When Mg3SeS2 [Cmcm] is calculated with r²SCAN, the low-frequency dielectric constant is 14.
We ran PBEsol on RbMgAs3O6 [R3] and found that its low-frequency dielectric constant is 7.
We ran r²SCAN on Mg6SO3Se2 [P1] (at 3 GPa) and found that its low-frequency dielectric constant is 11.
When tetragonal GaB$_{2}$N$_{2}$P [I$\bar{4}$m2] is calculated with PBEsol (remark: doubtful), the low-frequency dielectric constant is 12.
We ran PBEsol on orthorhombic Sn$_{2}$CaSe$_{3}$ [Immm] ([001], [010] shear strain component = +0.75%) (remark: doubtful) and found that its low-frequency dielectric constant is 95.
When orthorhombic SnCa$_{2}$O$_{4}$ [Pnma] is calculated with r²SCAN+D3(BJ), the low-frequency dielectric constant is 8.
We ran AM05 on trigonal RhCaO$_{6}$Br [P312] (remark: doubtful) and found that its low-frequency dielectric constant is 21.
When rhombohedral HfScYMgO$_{6}$ [R3] (-3.6% biaxial (0001) strain at constant perpendicular cell length) is calculated with r²SCAN, the low-frequency dielectric constant is 14.
When Sr2AuO2Br [R-3m] is calculated with r²SCAN, the low-frequency dielectric constant is 8.
When tetragonal Al$_{2}$B$_{3}$N$_{5}$ [I$\bar{4}$m2] (pressure: 4 GPa) is calculated with r²SCAN, the low-frequency dielectric constant is 9.
When B2 KH is calculated with r²SCAN, the low-frequency dielectric constant is 10.
We ran r²SCAN on tetragonal Cu$_{2}$BaS$_{2}$ [I4$_{1}$/amd] and found that its low-frequency dielectric constant is 12.
We ran PBEsol on orthorhombic B$_{3}$As$_{2}$N [Cmc2$_{1}$] and found that its low-frequency dielectric constant is 10.
When monoclinic HgCdMgTe$_{3}$ [Cm] is calculated with PBEsol (remark: doubtful), the low-frequency dielectric constant is 13.
When cubic AuCs$_{2}$Br [Fm$\bar{3}$m] is calculated with PBEsol, the low-frequency dielectric constant is 8.
When K₄SeSO₆ [P3m1] (-3% biaxial strain in the (0001) plane, other dimensions held) is calculated with PBEsol, the low-frequency dielectric constant is 8.
We ran PBEsol on Ba2Sc2Ag2Te5Se [Amm2] (remark: doubtful) and found that its low-frequency dielectric constant is 26.
When tetragonal Cd$_{2}$SiTe$_{4}$ [I$\bar{4}$2m] (in the unit cell of Mg$_{2}$SiTe$_{4}$) is calculated with PBEsol, the low-frequency dielectric constant is 12.
We ran r²SCAN on rhombohedral HgMgNa$_{2}$F$_{6}$ [R3] and found that its low-frequency dielectric constant is 6.
We ran PBEsol on rhombohedral PbSrF$_{6}$ [R$\bar{3}$] and found that its low-frequency dielectric constant is 5.
When KInGe2O6 [C2/c] is calculated with r²SCAN, the low-frequency dielectric constant is 8.
When pyrochlore Sn$_{2}$Lu$_{2}$O$_{7}$ is calculated with r²SCAN+D3(BJ)-ATM, the low-frequency dielectric constant is 20.
We ran r²SCAN on Cs2KAt3 [P-3m1] (on the lattice of Rb2KAt3) and found that its low-frequency dielectric constant is 5.
When monoclinic Zn$_{2}$CdMgSe$_{2}$S$_{2}$ [C2] is calculated with PBEsol, the low-frequency dielectric constant is 9.